OFR2 run on tetragonal Cd₃Mg₂Se₅ (space group I4̄m2) finished: calculated minimum direct energy gap = 1.499 eV
DFT (PBEsol) run on GeSn5C2 (space group Pmm2) finished: formation enthalpy = 0.56 eV atom⁻¹